DFT results

compound, space group, case, method, result
CuGeSi3As3, Cm, -, r2SCAN, volume 20.8 A^3/atom
CaIrSi, P4/nmm, -, r2SCAN, modulus of elasticity in shear 58 GPa; Young modulus 140 GPa
Rb2ZrAs2, Ibam, -, an optimally tuned hybrid (PBE-based), tuned percentage of short-range HF exchange 26.9 %; spatial spread of the Wannier orbital on which the hybrid functional is tuned 3.64 Å²
Hf4Be4AlGe3, P-6m2, -, PBEsol, volume 14.6 A^3/atom
AgSi2As3, Imm2, -, HSE06, calculated Eg (direct) 0.17 eV
SiTe2, I-43m, -, r2SCAN, volume 43.2 A^3/atom
CaMg4SnBi2, R-3m, "temperature: 900, bands: hse06, carriers: electrons, doping: 19", perturbation theory (r2SCAN), electronic relative permittivity εel provided to AMSET 12.2
MnSiP5, C2/m, -, HSE06, calculated Eg (direct) 1.10 eV
Mg4Ru3OsB16, Pm, -, r2SCAN+rVV10, magnetic moment 0.00 μB per atom
CuBe4, I-4, -, r2SCAN, enthalpy of formation -0.09 eV/atom
Li3Zn2Sn4, P63/mmc, (10-10) surface, r2SCAN, vacuum work function 3.91 eV
RbTlCu2O2, P-4m2, temperature: 300, r2SCAN+U, "r2SCAN+U Boltzmann-transport lattice thermal conductivity κl along the highest-κ direction at 300 K 0.86 W/m-K; κl,avg (300 K, isotopically pure, BTE, r²SCAN+U) 0.84 W/m-K; four-phonon contribution to the total scattering rate of heat-carrying phonons at 300 K (BTE, r2SCAN+U) 14.8 %; thermal-conductivity-weighted median phonon mean free path Λ50 at 300 K (Boltzmann transport, r2SCAN with Hubbard U) 7.5 nm; r2SCAN+U phonon thermal conductivity in the a direction at 300 K from Boltzmann transport theory 0.86 W/m-K; lattice contribution to the thermal conductivity along b at 300 K (Peierls–Boltzmann equation, r2SCAN with a Hubbard U correction) 0.86 W/m-K"
Na2TaNbO4, P-6m2, -, r2SCAN, modulus of elasticity in shear 106 GPa; Young modulus 263 GPa
CuTaO3, R-3c, temperature: 300, HSE06, "BTE-calculated κ_latt in the direction of easiest heat flow at 300 K (DFT-HSE06) 6.18 W/m-K; average isotopically pure lattice thermal conductivity at 300 K (BTE, HSE06) 5.48 W/m-K; four-phonon scattering fraction for heat-carrying phonons at 300 K (BTE, HSE06) 17.9 %; phonon mean-free-path at a normalised accumulated thermal conductivity of 0.5 at 300 K (Peierls–Boltzmann equation, HSE06) 9.5 nm; 300 K lattice thermal conductivity (LTC) along a from the Peierls–Boltzmann equation using HSE06 5.10 W/m-K; lattice thermal conductivity along the b axis at 300 K from the Boltzmann transport equation with HSE06 5.10 W/m-K"
CaFe2As2, I4/mmm, "double counting: fixed, bands: r2scan, kelvin: 600", r2SCAN+DMFT at 600 K with a fixed double counting, change in resistivity ρ on lowering the assumed scattering rate from Γ to Γ/10 19 %; paramagnetic DMFT electronic thermal conductivity at 600 K 7.2 W/m-K
ZnInOF3, Amm2, -, "r2SCAN+rVV10, without spin-orbit coupling, over all directions", me* 0.37 m0
MgAl2SiP4, Pmc21, -, r2SCAN+rVV10, crystallographic density Dx 2.32 g/cm³; energy above the lowest-energy combination of other phases 7 meV/atom; cohesive energy of the solid 4.15 eV/atom
Y3InO4Br2, P4/mmm, -, HSE06, calculated Eg (direct) 2.21 eV
Sr2Ru3O8, C2/m, -, HSE06, calculated Eg (direct) 1.94 eV; calculated Eg^SOC 1.89 eV
LiAl2VN4, Pmn21, -, r2SCAN, K0 152 GPa
V4CAs3, P63/mmc, -, PBEsol, K0 190 GPa
LiInP2, P-421m, -, ensemble Monte Carlo (on r2SCAN's valleys corrected by HSE06), electron velocity roll-off from the peak field Ep to 2E_p 11 %; maximum of the electron velocity–field curve 0.91 10⁷ cm/s; electric field to reach 90% of the maximum electron drift velocity 80 kV/cm; Monte Carlo electron mobility along the field 220 cm²/(V s); average carrier energy for electrons under a 100 kV/cm applied field 0.104 eV; electron ⟨v⟩ over the first 50 nm travelled at F = 100 kV/cm 0.90 10⁷ cm/s
CaGe3Te4, R3m, -, r2SCAN+rVV10, K0 33 GPa
HfO(SeO3), Pnma, -, r2SCAN+D4, modulus of elasticity in shear 41 GPa; Young modulus 103 GPa